Task: estimate the transition-state theory on rev-vdW-DF2//r²SCAN+rVV10 result for the reaction [C8H18O3P]* + Ru(tmm)(CO)3 → [C8H18O3P]Ru(tmm)(CO)2* + CO (Ru(tmm)(CO)3 = tricarbonyl(trimethylenemethane)ruthenium) at a full inhibitor layer of octylphosphonic acid (bound by OctPO3H2 → PC8H18O3* + ½ H2; 5.4 per nm²), less one molecule per cell, on clean (111) surface of copper (A = 1.48 nm², P = 10 Pa) (remark: not checked against measurements; from a constrained structure, not a true saddle; its electronic state is in doubt; the final products' energy is unknown; the reference layer relaxed to a lower form; with estimated vibrations).
Answer: log10 of the net turnover frequency in s⁻¹ at 150 °C, neglecting competing reactions -48.6, log10 of the net turnover frequency in s⁻¹ at 250 °C, neglecting competing reactions -39.5 and log10 of the net turnover frequency in s⁻¹ at 350 °C, neglecting competing reactions -33.3

Q: What does transition-state theory on ωB97M-V//r²SCAN+rVV10 give for the reaction MoO2Br* + H2 → MoHOBr(OH)* on amorphous TiO<sub>2</sub> surface of 4.1 OH/nm² carrying the O-MoO<sub>2</sub>Br* product of the MoO<sub>2</sub>Br<sub>2</sub> step O-H* + MoO<sub>2</sub>Br<sub>2</sub> → O-MoO<sub>2</sub>Br* + HBr (A = 1.46 nm², P = 10 Pa) (remark: not checked against measurements; one patch of a glass that a learned potential made; the precursor's own reaction is doubtful; the product can fall back, so it assumes a further step that takes 1 s; with estimated vibrations)?
A: The log10 of the net turnover frequency in s⁻¹ at 150 °C, neglecting competing reactions is -18.1, the log10 of the net turnover frequency in s⁻¹ at 250 °C, neglecting competing reactions is -14.3, the log10 of the net turnover frequency in s⁻¹ at 350 °C, neglecting competing reactions is -11.7 and the log10 of the net turnover frequency in s⁻¹ at 450 °C, neglecting competing reactions is -10.9.

Task: estimate the transition-state theory on optB88-vdW//r²SCAN+rVV10 result for the reaction CoCp2 → C10H9Co* + H* (by C-H scission; CoCp2 = bis(cyclopentadienyl)cobalt) at a full inhibitor layer of butanethiol (bound by BuSH → C4H9S* + ½ H2; 5.7 per nm²), less one molecule per cell, on bare Ru(0001) (1.57 nm² cell, gas at 10 Pa) (remark: not checked against measurements; assumes that the H is carried off; the inhibitors move aside, over an unknown barrier; with estimated vibrations).
Answer: log10 of the net turnover frequency in s⁻¹ at 150 °C, neglecting competing reactions -4.2, log10 of the net turnover frequency in s⁻¹ at 250 °C, neglecting competing reactions -3.6 and log10 of the net turnover frequency in s⁻¹ at 350 °C, neglecting competing reactions -3.1

Task: estimate the transition-state theory on ωB97M-V//r²SCAN+rVV10 result for the reaction O-H* + Ni(dmap)2 → O-Ni(dmap)* + Hdmap (Ni(dmap)2 = bis(1-dimethylamino-2-propoxo)nickel) on a-SiO<sub>2</sub> (4.1 OH/nm²) (A = 1.45 nm², P = 10 Pa) (remark: r2SCAN+rVV10 missed its lab check on sticking probabilities; a spin crossing wasn't calculated; a structure isn't fully relaxed; an unconfirmed saddle; its electronic state is in doubt; one patch of a glass that a learned potential made; the path was followed in a higher electronic state; the slab has a lower form; with estimated vibrations).
Answer: log10 of the net turnover frequency in s⁻¹ at 150 °C, neglecting competing reactions 3.4, log10 of the net turnover frequency in s⁻¹ at 250 °C, neglecting competing reactions 4.1, log10 of the net turnover frequency in s⁻¹ at 350 °C, neglecting competing reactions 4.1 and log10 of the net turnover frequency in s⁻¹ at 450 °C, neglecting competing reactions 4.1

Q: What does transition-state theory on rev-vdW-DF2//r²SCAN+rVV10 give for the reaction Ru(CO)3(dmbd·H)* + H2 → Ru(CO)2(dmbd·H)(H2)* + CO on TiN(111), with a full layer of O in the places of the next N, and H on one O in three, carrying the product of O-H* + Ru(dmbd)(CO)3 → O-Ru(CO)3(dmbd·H)* (0.93 nm² cell, gas at 10 Pa) (remark: not checked against measurements; a structure isn't fully relaxed; includes a rearrangement of the surface)?
A: The log10 of the net turnover frequency in s⁻¹ at 150 °C, neglecting competing reactions is -3.2, the log10 of the net turnover frequency in s⁻¹ at 250 °C, neglecting competing reactions is -1.9, the log10 of the net turnover frequency in s⁻¹ at 350 °C, neglecting competing reactions is -1.0 and the log10 of the net turnover frequency in s⁻¹ at 450 °C, neglecting competing reactions is -0.4.

Task: estimate the transition-state theory on optB88-vdW//r²SCAN+rVV10 result for the reaction N-H* + RuCp2 → N-Ru(C5H5)* + CpH (RuCp2 = bis(cyclopentadienyl)ruthenium) on β-Si<sub>3</sub>N<sub>4</sub>(0001) with Cl and NH coverages of 6.0 and 6.0 nm⁻² (A = 1.50 nm², P = 10 Pa) (remark: r2SCAN+rVV10 missed its lab check on sticking probabilities; a higher saddle may lie on the way).
Answer: log10 of the net turnover frequency in s⁻¹ at 150 °C, neglecting competing reactions -47.6, log10 of the net turnover frequency in s⁻¹ at 250 °C, neglecting competing reactions -38.4, log10 of the net turnover frequency in s⁻¹ at 350 °C, neglecting competing reactions -32.2 and log10 of the net turnover frequency in s⁻¹ at 450 °C, neglecting competing reactions -27.6

Task: estimate the transition-state theory on rev-vdW-DF2//r²SCAN+rVV10 result for the reaction HfCl4 → HfCl3* + Cl* on monoclinic HfO<sub>2</sub>(001) after amination to coverages of 3.8 nm⁻² bridging NH<sub>2</sub> and 3.8 nm⁻² bridging OH (A = 1.06 nm², P = 10 Pa) (remark: this method missed its lab check on sticking probabilities; a lower path may exist; the product can fall back, so it assumes a further step that takes 1 s; the slab has a lower form; with estimated vibrations).
Answer: log10 of the net turnover frequency in s⁻¹ at 150 °C, neglecting competing reactions -6.8, log10 of the net turnover frequency in s⁻¹ at 250 °C, neglecting competing reactions -5.3, log10 of the net turnover frequency in s⁻¹ at 350 °C, neglecting competing reactions -4.5 and log10 of the net turnover frequency in s⁻¹ at 450 °C, neglecting competing reactions -4.6

Q: What does transition-state theory on rev-vdW-DF2//r²SCAN+rVV10 give for the reaction AlCl3 → AlCl2* + Cl* at a full inhibitor layer of butanethiol (bound by BuSH → C4H9S* + ½ H2; 6.1 per nm²) on clean (110) surface of tungsten (A = 1.48 nm², P = 10 Pa) (remark: not checked against measurements; from a constrained structure, not a true saddle; the inhibitors move aside, over an unknown barrier; the top may be a constrained point on the way into the layer; with estimated vibrations)?
A: The log10 of the net turnover frequency in s⁻¹ at 150 °C, neglecting competing reactions is -32.2, the log10 of the net turnover frequency in s⁻¹ at 250 °C, neglecting competing reactions is -25.9 and the log10 of the net turnover frequency in s⁻¹ at 350 °C, neglecting competing reactions is -21.6.

Q: What does transition-state theory on rev-vdW-DF2//r²SCAN+rVV10 give for the reaction MoCl5 → MoCl4* + Cl* at a full inhibitor layer of 1,2-ethanedithiol (bound by ethanedithiol + OH* → C2H5S2* + H2O; 2.7 per nm²) on a-Al<sub>2</sub>O<sub>3</sub> (7.2 OH/nm²) (A = 1.11 nm², P = 10 Pa) (remark: not checked against measurements; from a constrained structure, not a true saddle; one patch of a glass that a learned potential made; the product can fall back, so it assumes a further step that takes 1 s; the slab has a lower form; with estimated vibrations)?
A: The log10 of the net turnover frequency in s⁻¹ at 250 °C, neglecting competing reactions is -12.3, the log10 of the net turnover frequency in s⁻¹ at 400 °C, neglecting competing reactions is -12.7 and the log10 of the net turnover frequency in s⁻¹ at 550 °C, neglecting competing reactions is -12.9.

Task: estimate the transition-state theory on r²SCAN+rVV10 result for the reaction RuCpEt(CO)2 → Ru(C5H5)Et(CO)* + CO (RuCpEt(CO)2 = dicarbonyl(cyclopentadienyl)(ethyl)ruthenium) on wurtzite CoO(0001) with 5.7 bridging OH per nm² (a model of cobalt's native oxide) (1.40 nm² cell, gas at 10 Pa) (remark: this method missed its lab check on sticking probabilities; a higher saddle may lie on the way; other bonds change too; with estimated vibrations).
Answer: log10 of the net turnover frequency in s⁻¹ at 150 °C, neglecting competing reactions -13.1, log10 of the net turnover frequency in s⁻¹ at 250 °C, neglecting competing reactions -11.0, log10 of the net turnover frequency in s⁻¹ at 350 °C, neglecting competing reactions -9.5 and log10 of the net turnover frequency in s⁻¹ at 450 °C, neglecting competing reactions -8.4

Task: estimate the transition-state theory on rev-vdW-DF2//r²SCAN+rVV10 result for the reaction Ru(acac)2(CO)2 → Ru(acac)2(CO)* + CO* (Ru(acac)2(CO)2 = bis(acetylacetonato)dicarbonylruthenium) on clean (0001) surface of cobalt (A = 1.47 nm², P = 10 Pa) (remark: this method missed its lab check on sticking probabilities; crowded by its periodic images; the adsorbed molecule has a nearly broken bond; with estimated vibrations).
Answer: log10 of the net turnover frequency in s⁻¹ at 150 °C, neglecting competing reactions 4.1, log10 of the net turnover frequency in s⁻¹ at 250 °C, neglecting competing reactions 4.1, log10 of the net turnover frequency in s⁻¹ at 350 °C, neglecting competing reactions 4.0 and log10 of the net turnover frequency in s⁻¹ at 450 °C, neglecting competing reactions 3.4

Q: What does transition-state theory on r²SCAN+rVV10 give for the reaction Mo(CO)6 → Mo(CO)5* + CO* at a full inhibitor layer of C6H6 (bound by C6H6 → C6H5* + ½ H2; 2.6 per nm²) on clean (110) surface of molybdenum (A = 1.54 nm², P = 10 Pa) (remark: not checked against measurements; from a constrained structure, not a true saddle; the inhibitors move aside, over an unknown barrier; the rate leaves out the wait in a deeper state, so may be far too fast; the top is only an upper limit; the top may be a constrained point on the way into the layer; with estimated vibrations)?
A: The log10 of the net turnover frequency in s⁻¹ at 150 °C, neglecting competing reactions is -5.5, the log10 of the net turnover frequency in s⁻¹ at 250 °C, neglecting competing reactions is -5.0 and the log10 of the net turnover frequency in s⁻¹ at 350 °C, neglecting competing reactions is -4.7.

Q: What does transition-state theory on rev-vdW-DF2//r²SCAN+rVV10 give for the reaction Si-H* + Ge2H6 → Si-GeH3* + GeH4 on Si(110), with one H on each top Si atom (1.25 nm² cell, gas at 10 Pa) (remark: this method missed its lab check on sticking probabilities; a lower path may exist; an upper limit; with estimated vibrations)?
A: The log10 of the net turnover frequency in s⁻¹ at 150 °C, neglecting competing reactions is -23.4, the log10 of the net turnover frequency in s⁻¹ at 250 °C, neglecting competing reactions is -18.8, the log10 of the net turnover frequency in s⁻¹ at 350 °C, neglecting competing reactions is -15.6 and the log10 of the net turnover frequency in s⁻¹ at 450 °C, neglecting competing reactions is -13.3.